First-principles data

Formula, Symmetry, System, Functional, Remark, Result
elementary step *BOC(CH3)(CHC(CH3)(O)) → *acac + *B over Ni(111), -, acac: acetylacetonate, optB88-vdW//rev-vdW-DF2, not checked against measurements, reaction energy with each species adsorbed separately 1.10 eV
aqueous cleavage of the Ge-Si bond of Ge(OSiH3)3-SiH3 (a cluster model of SiGe under its native oxide) by HF, -, "1 M etchant, +3 explicit H2O, direct reaction, no adduct formed", LC-ωPBE-D3(BJ)/SMD//B3LYP-D4, this method missed its lab check, "G_rel of the reactant complex (RC) at 25 °C, with the infinitely separated reactants set to zero 27.8 kJ mol⁻¹; ΔG‡ relative to separated reactants (Ge–F forming, Ge–Si breaking, 4 H transfers, 25 °C) 199.6 kJ mol⁻¹; relative free energy of the product complex (PC) at 25 °C, with the sum of the isolated reactants set to zero 10.7 kJ mol⁻¹"
wz-GaN with a cation-site Gd concentration of 50%, -, "unstressed, disorder represented by a single Ga24Gd24N48 quasirandom cell", PBEsol, not checked against measurements, c-axis longitudinal speed of sound under open-circuit conditions 5.16 km s⁻¹
first intermediate in the aqueous cleavage of the Si-N bond of Si(OH)3-NHCH3 (a cluster model of SiCN) by F⁻, -, "3 further explicit waters, etchant at 1 mol/L, associative path; at this point: adduct", B3LYP-D4/C-PCM, -, Si–N(leaving group) distance 1.751 Å; interatomic distance between Si and F in the new bond 1.820 Å; bond angle between the newly attached and departing groups 87 degrees
ordered Hf0.5Zr0.5O2, "Pc, No. 7", "Si substituting for Hf next to C substituting for O, ordered alloy, lowest-energy configuration for each charge state", r2SCAN, its two charges lie on unlike sites or axes; not checked against measurements, "(2+/+) level relative to the valence band maximum 2.49 eV; pressure coefficient of the (+2/+1) transition level relative to the valence band maximum 39 meV/GPa; shift per unit pressure of the (+2/+1) trap depth measured from the conduction band edge, E_C − E_T -26 meV/GPa"
amorphous Al2O3 with 7.2 OH per 100 Å² of surface, -, "reaction [C2H5O]* + Mo(NtBu)2(NMe2)2 → NMe2* + [C2H5O]Mo(NtBu)2(NMe2) (Mo(NtBu)2(NMe2)2 = bis(tert-butylimido)bis(dimethylamido)molybdenum) at a full inhibitor layer of ethanol (bound by EtOH + OH* → C2H5O* + H2O; 5.4 per nm²), 1.11 nm² periodic slab, gas held at 10 Pa", transition-state theory on HSE06-D3(BJ)//r2SCAN+rVV10, "not checked against measurements; crowded by its periodic images; from a constrained structure, not a true saddle; in the adsorbed product the ligand only bridges to the surface; one patch of a glass that a learned potential made; the constraint may raise the top; the products lie above the transition state; the slab has a lower form; with estimated vibrations", "log₁₀ of the net reaction rate per surface site (s⁻¹) at 150 °C, side reactions ignored -20.7; log₁₀ of the net reaction rate per surface site (s⁻¹) at 250 °C, side reactions ignored -17.8; log₁₀ of the net reaction rate per surface site (s⁻¹) at 350 °C, side reactions ignored -15.9"
amorphous In-Zn oxide (In:Zn = 1:2), -, "Zn atom (neighbours O at 1.90, 1.91, 1.99 and 2.06 Å; nearest metal Zn at 2.87 Å; 4.37 Å from the defect) at an O vacancy (charge +1; the missing O was bonded to 1 In and 2 Zn; nearest metals Zn at 1.9 Å, In at 2.0 Å, Zn at 2.9 Å, Zn at 3.3 Å and Zn at 3.4 Å)", LAK on r2SCAN geometries, a learned potential made the glass; it may ionize in a larger cell; this form is never the stable one in HSE06, local s spin magnetization inside the PAW sphere 0.003 electrons; p-orbital spin population in the atom's PAW sphere 0.003 electrons; net spin of d character in the atom's projector augmented-wave sphere 0.003 electrons
an O vacancy near the interface of amorphous HfO2 on amorphous In3GaZn2O8, -, "0.7 Å into the amorphous In3GaZn2O8 from interface 2, at a site bonded to 1 Hf + 3 In, Fermi level at the VBM of amorphous In3GaZn2O8, against O2 molecules", HISS, one site in one model; not converged with the cell's size; a lower structure may be missing; not checked against measurements, "formation energy, charge state +2 -2.27 eV"
[CeF3(H2O)3](aq), -, "distorted octahedral geometry, doublet spin state", B3LYP-D4/C-PCM with no outer waters, -, r(O–H) for the most positive H 0.971 Å; zero-point energy (ZPE) 189.9 kJ mol⁻¹; CN_Ce 6
gas-phase EI fragmentation pathway AsO2Cl + e⁻ → AsOCl + O⁺ + 2e⁻, -, -, B2GP-PLYP-D3(BJ)//ωB97X-D3(BJ), not checked against measurements, thermochemical onset at 0 K 16.41 eV
normal spinel magnesium aluminate, -, Na interstitial defect, HSE06, -, d_NN(Na–O) at q = +1 2.00 Å
splitting of a free AsCl2Br molecule into neutral AsCl2 and Br fragments, -, -, PBE0-D3(BJ)//ωB97X-D3(BJ), not checked against measurements, BDE at 0 K 2.61 eV
aluminum arsenide, -, "B substituting for As, net charge -2 per defect, number density 1 x 10^20/cm^3, scattering by free charge carriers excluded", PBEsol (partly with r2SCAN force constants) + T-matrix and Boltzmann transport, the same calculation in r2SCAN missed its lab check on dopants that give free carriers; the defect's scattering is probably a little low, lattice thermal conductivity κ_L at room temperature including only the force-constant perturbation of the defect 52.3 W/(m K)
amorphous In-Ga-Zn oxide (In:Ga:Zn = 3:1:2), -, "O atom (bonded to 1 In, 1 Ga and 2 Zn at 1.88 to 2.32 Å), defect-free, quenched sample 4", r2SCAN, such values missed their lab check; a learned potential made the glass, ¹⁷O quadrupolar coupling constant C_Q -2.49 MHz; EFG asymmetry parameter η 0.28
gaseous MoBr4, -, -, r2SCAN-D4//ωB97X-D3(BJ), "the singlet is spin-contaminated, so the true gap may be twice this", singlet–triplet gap (E_S − E_T) 41.5 kJ mol⁻¹
ion-pair process e⁻ + CH2FCHF2 → [CHF2]⁻ + [CH2F]⁺ + e⁻ (gas phase), -, "parent molecule: 1,1,2-trifluoroethane", PBE0-D3(BJ)//ωB97X-D3(BJ), not checked against measurements, thermochemical onset at 0 K 12.50 eV
the reaction CHCHCHCHC* + O* → CCHCHCHC* + OH* on Rh(111), -, -, r2SCAN+rVV10//rev-vdW-DF2, not checked against measurements; the slab's lower magnetic state isn't used, reaction energy with each species adsorbed separately -0.02 eV
niobium disilicide, "P6222, No. 180", B interstitial defect, RPBE, not checked against measurements, "ΔE_f relative to the most stable B site (Nb-rich limit set by E_f = 0 for a native defect) 0.57 eV; ΔE_f relative to the most stable B site (Si-rich limit set by E_f = 0 for a native defect) 0.00 eV; formation energy above that of the most favorable B site, for chemical potentials at the middle of their allowed range 0.00 eV"
amorphous 2:3:1 indium-gallium-zinc oxide, -, "O atom (neighbours Ga at 1.88 Å (which has 4 O), Zn at 2.12 Å (4 O), In at 2.19 Å (5 O), In at 2.25 Å (4 O); 3.18 Å from the defect) at an O vacancy (charge +1; the missing O was bonded to 2 In and 1 Ga; nearest metals In at 2.3 Å, In at 2.4 Å, Ga at 2.9 Å, In at 3.0 Å and Zn at 3.4 Å)", LAK on r2SCAN geometries, not checked against measurements; a learned potential made the glass; it may ionize in a larger cell; this form is never the stable one in HSE06, ¹⁷O isotropic hyperfine coupling constant -101 MHz; ¹⁷O hyperfine principal value (smallest in magnitude) -90.0 MHz; oxygen-17 principal hyperfine parameter A of intermediate magnitude -91.0 MHz; ¹⁷O hyperfine tensor eigenvalue of greatest magnitude -122 MHz
gallium nitride, -, "interstitial Pd (Pd_i) diffusion, path: the lowest for long-range travel within one plane, charge +2", PBEsol, a change of spin could lower the barrier; a rival form or path lies close; the supercell may bias an open shell's anisotropy; not checked against measurements, "rate of change of the diffusion barrier with equibiaxial tensile strain in the (001) plane -6 meV/%; smallest signed change in migration barrier per unit tensile strain over all orientations, uniaxial stress along [100] -13 meV/%; upper limit over orientations of the slope of hopping barrier versus tensile strain, uniaxial loading along [100] 19 meV/%"
wurtzite GaN co-doped with Ca (25% of cation sites) and Ti (25% of cation sites), -, "σ = 0, monodomain, single SQS configuration, Ga24Ca12Ti12N48", LDA, not checked against measurements, elastic stiffness C11 232 GPa; elastic stiffness C12 130 GPa; elastic stiffness C13 117 GPa; elastic stiffness C33 189 GPa; elastic stiffness C44 63 GPa
the gas-phase ligand exchange TaI5 + SiH2Cl2 → TaHI4 + SiHCl2I, -, -, ωB97X-D3(BJ), -, entropy change from separated reactants to the transition state on the singlet potential energy surface at 298 K and 1 bar -184.8 J/(mol K); ZPVE term in the enthalpy barrier for the singlet channel with respect to infinitely separated reactants 2.8 kJ mol⁻¹
YAl3N4, Cm, "interstitial Mg, an ordered alloy", HSE06, -, d_NN(Mg–N) at q = +2 2.10 Å; d_NN(Mg–N) at q = 0 2.09 Å
silicon, -, "Ag interstitial defect, charge state +1, free-carrier scattering neglected", PBEsol (partly with r2SCAN force constants) + T-matrix and Boltzmann transport, the same calculation in r2SCAN missed its lab check on dopants that give free carriers, n_defect for a 10% reduction in κ_L at room temperature 2.1e+18 cm^-3; n_defect for a 50% reduction in κ_L at room temperature 5.7e+19 cm^-3
a-Si3N4 surface bearing 4.3 NH2 groups and 4.3 NH groups per nm², -, "bis(cyclopentadienyl)ruthenium adsorbed on a full inhibitor layer of acetylacetone (enol) (bound by Hacac + NH2* → C5H7O2* + NH3; 3.4 per nm²), less one molecule per cell,, 1.16 nm² periodic slab, gas held at 10 Pa", transition-state theory on optB88-vdW//r2SCAN+rVV10, not checked against measurements; one patch of a glass that a learned potential made; the slab has a lower form; with estimated vibrations, "log10 of the equilibrium fractional coverage by the intact molecule at 250 °C, ignoring reactions -4.5"
CoCp(CO)2 adsorbed on amorphous SiO2 with 4.1 Si-CH3 per nm², -, "molecular adsorbate, areal density 0.69 nm⁻²", ωB97M-V//r2SCAN+rVV10, "not checked against measurements; one small patch, and a learned potential made the glass", "adsorption energy, defined as E(adsorbate/surface) − E(surface) − E(free adsorbate) -0.74 eV"
gas-phase dissociative ionization e⁻ + ZrCl3(OtBu) → ZrCl3⁺ + OtBu + 2 e⁻, -, -, B2GP-PLYP-D3(BJ)//ωB97X-D3(BJ), not checked against measurements, thermochemical onset at 0 K 13.17 eV
an interstitial H2 molecule in amorphous In-Ga oxide (In:Ga = 2:1), -, mean over sites beside voids, HISS, a learned potential made the glass; not checked against measurements, minimum activation energy for one-step splitting of H2 into one metal-bonded H and one OH group at charge 0 0.83 eV; minimum E_a for one intersite jump of H2 (q = 0) 1.17 eV
SiCl3CH3 adsorbed on the Si-terminated Mo3Si(110) surface, -, -, r2SCAN+rVV10//rev-vdW-DF2, the same calculation in rev-vdW-DF2 missed its lab check on binding energies, harmonic Gibbs free energy of adsorption at 10 Pa and 200 °C 0.70 eV; harmonic Gibbs free energy of adsorption at 10 Pa and 300 °C 0.94 eV; harmonic Gibbs free energy of adsorption at 10 Pa and 400 °C 1.17 eV
breakdown of CCHCHCH(O)CC already adsorbed on molybdenum (321) into CCHCHCHO* and C2*, -, -, RPBE//rev-vdW-DF2, "the barrier may be too low, as DFT didn't follow the whole path", activation barrier relative to the adsorbed reactant 0.43 eV
clean C54-TiSi2(001), -, "F atom (bonded to Ti of the surface) of adsorbed atomic F, surface coverage 0.64 nm⁻²", PBEsol ΔSCF on r2SCAN+rVV10 geometries, "not checked against measurements; the thin slab distorts; the surface is metastable, as it has a lower form", F 1s core-level shift (CLS) from F bound to H in gas-phase HF after conversion to the vacuum scale by adding the adsorbate-free surface's work function -6.62 eV
isolated system of one neutral ruthenium atom and one neutral lanthanum atom, -, lowest unrestricted SCF solution located, scalar-relativistic r2SCAN, -, ⟨S²⟩ value at R = 0.8 Å 3.76; ⟨S²⟩ value at R = 0.9 Å 0.76; ⟨S²⟩ value at R = 1 Å 0.76; ⟨S²⟩ value at R = 1.1 Å 0.76; ⟨S²⟩ value at R = 1.2 Å 0.75; ⟨S²⟩ value at R = 1.3 Å 0.75